Calculated properties

Calculations on a regular germanium-germanium bond with extra hydrogen close to the interface between GeO<sub>2</sub> and Ge(001) (model 2) (0.0 Å from interface 1 on the Ge side) with HSE (remark: one site in one model; the passivant doesn't stay bonded at the defect; not checked against measurements) yield a binding energy E<sub>b</sub> (> 0 if bound) with respect to the H interstitial 8.6 Å deep in Ge, for E<sub>F</sub> at the Ge VBM of 1.65 eV, an energy required to move the bound H to an interstitial site 8.6 Å into the Ge when the Fermi level lies at mid-gap of Ge of 1.65 eV and a binding energy relative to interstitial H at a depth of 8.6 Å in the Ge (positive if bound) with the Fermi level at the Ge conduction band minimum of 1.00 eV.